1. Hf2NiRuSb2 [I-42d]: r2SCAN meta-GGA bulk modulus 148 GPa
2. La2SiO3S2 [I4/m]: r2SCAN meta-GGA rigidity modulus 31 GPa, Young's modulus 83 GPa
3. cubic EuErRuH6 [#216]: r2SCAN meta-GGA V/N 10.4 Å3/atom
4. cubic Ba4Ga6O13 [#217]: HSE06 hybrid DFT calculated minimum vertical gap between the valence and conduction bands 4.03 eV
5. Er8Os5Cu3 [Pm-3m]: r2SCAN meta-GGA E_hull (compound itself excluded from the hull) 22 meV/atom, density of states at the Fermi level 0.33 per eV per atom
6. tetragonal TlHo2(AsO4)3 [#88]: HSE06 hybrid DFT (remark: 4f levels left out) calculated energy gap including spin-orbit interaction 3.49 eV
7. rhombohedral CrZr6Br12 [#148]: r2SCAN meta-GGA formation energy from the elements -1.42 eV/atom
8. Li4Mg7Co2Ni12Cu4Bi16 [R-3m]: r2SCAN meta-GGA theoretical density 8.63 g/cc, E_hull (compound itself excluded from the hull) 97 meV/atom, cohesive energy Ec 3.12 eV/atom, density of states at the Fermi level 0.41 per eV per atom
9. trigonal Nd6Ge2RuS14 [#143]: r2SCAN meta-GGA rigidity modulus 35 GPa, Young's modulus 90 GPa
10. tetragonal SrNdON [#129]: r2SCAN meta-GGA formation energy from the elements -2.21 eV/atom
11. triclinic CuZn14Ga3Al6TaV7N32 [#1]: r2SCAN meta-GGA Young's modulus 208 GPa
12. rhombohedral La2OS2 [#166]: r²SCAN+rVV10 V/N 24.5 Å3/atom
13. rhombohedral BaIn2Se2 [#166]: HSE06 hybrid DFT calculated minimum vertical gap between the valence and conduction bands 1.38 eV, calculated energy gap including spin-orbit interaction 1.08 eV
14. hexagonal BaPt(10-12) [#194]: r²SCAN+rVV10 surface formation energy 0.87 J m⁻²
15. hexagonal In3Nb4O8 [#187]: r²SCAN+rVV10 theoretical density 6.49 g/cc, cohesive energy Ec 6.01 eV/atom, density of states at the Fermi level 0.335 per eV per atom
16. orthorhombic La2ScZrN4 [#74]: r2SCAN meta-GGA bulk modulus 175 GPa